Computed values

* amorphous In-Ga-Zn oxide (In:Ga:Zn = 3:1:1), In atom (neighbours O at 2.09, 2.09, 2.16 and 2.24 Å; H at 2.23 Å; nearest metal Ga at 2.83 Å; 2.1 Å from the defect) at an O vacancy holding one H (charge 0; as H on metal; the missing O was bonded to 2 In, 1 Ga and 1 Zn; nearest metals In at 2.0 Å, In at 2.1 Å, In at 2.5 Å, Zn at 2.6 Å and Ga at 3.2 Å): r2SCAN meta-GGA (remark: not checked against measurements; a learned potential made the glass; this method's Ga and In couplings were 30 to 70% too small in two measured radicals; the isotropic part lacks core polarization; this form is never the stable one in HSE06) isotropic ¹¹⁵In hyperfine coupling 1328 MHz, principal ¹¹⁵In hyperfine value (smallest in size) 1283 MHz, principal ¹¹⁵In hyperfine value (middle in size) 1286 MHz, principal ¹¹⁵In hyperfine value (largest in size) 1415 MHz
* substitutional fluorine impurity (F_O) in amorphous In-Ga-Zn-O of composition In:Ga:Zn = 2:1:2, on the oxygen site formerly bound to gallium at 1.94 Å, zinc at 1.98 and 1.99 Å and indium at 2.22 Å: HSE06 (relaxed in HSE06) (remark: a learned potential made the glass; not checked against measurements; one site in one model) transition level below conduction band (+1/-1) -1.05 eV
* m-ZrO$_2$, Os at the Zr position, total spin moment of 1 μB in the +3 charge state and 2 μB in the +2 charge state: HISS (remark: the host itself traps this carrier about as well; this method missed its lab check) transition level above valence band (+3/+2) 0.82 eV, transition level below conduction band (+3/+2) 5.32 eV
* 4H-SiC(0001), with one H on each top Si atom, reaction Si-H* + Si2Cl6 → Si-Si(SiCl3)Cl2* + HCl (ligand exchange on a hydrogen-ended surface; SiCl3 = trichlorosilyl), calculated in a cell of 0.98 square nanometers: r2SCAN+rVV10 (remark: on the hexagonally stacked one of this polytype's two terraces) calculated gap of the thin slab with its surface states (after the step, with any gaseous product gone) 2.81 eV